compound	symmetry	system	observed	functional	remark	result
indium tin selenide In2SnSe	#31	-	-	HSE06	doubtful	mean density of states in a window of roughly ±0.4 eV centred on EF 0.079 states/eV per atom
C6H7NO3	#11	at a pressure of 3 GPa	-	r²SCAN+D3(BJ)	-	longest O–neighbour distance in the first coordination sphere 1.447 Å; relative volume change -12.83 %
NiAs-type BaO	#194	-	BaO (phase not stated): band gap 3.98 eV (2 K, direct, at X)	GLLB-SC	-	calculated electronic band gap 5.4 eV
ordered Al0.5Ga0.5NbO4	#8	-	-	GW (G0W0 from r²SCAN)	-	calculated electronic band gap 5.5 eV
Pt2NbSe3Te3	#8	at a pressure of 4 GPa	-	r²SCAN+rVV10	-	calculated electronic band gap 0.0 eV
Mo-Cu compound Mo3Cu	#223	-	-	r2SCAN	-	density 9.958 g/cm3; average distance from each atom to its closest neighbor 2.519 Å; lattice parameter along the a axis 4.894 Å; mean distance d_avg of the 12 nearest atoms from the Cu site 2.736 Å
O1-NiO2	#164	under uniaxial strain of +1.6% in the [1-100] direction	-	rVV10	doubtful: it relaxed to a cell whose proportions differ from the given one's by over 8%	average volume per atom 10 A^3/atom
ordered Hf0.25Zr0.75O2	#115	-	-	HSE06	-	calculated electronic band gap 5.8 eV
Mo-Ag-Cu-Al compound Mo2Ag2CuAl3	#99	-	-	HISS	-	mean density of states in a window of roughly ±0.2 eV centred on EF 0.264 states/eV per atom
chromium nickel selenide Cr5NiSe8	#10	-	-	HSE06	doubtful	calculated electronic band gap 0.0 eV
titanium iridium germanide TiIrGe	#62	-	-	HSE06	-	mean density of states in a window of roughly ±0.4 eV centred on EF 0.510 states/eV per atom
niobium vanadium ruthenium silicide NbVRu3Si2	#160	+3% equibiaxial strain in (0001)	-	SevenNet-0 (machine-learned potential)	-	strain energy 16.53 meV/atom; mean biaxial stress (tension positive) 4.993 GPa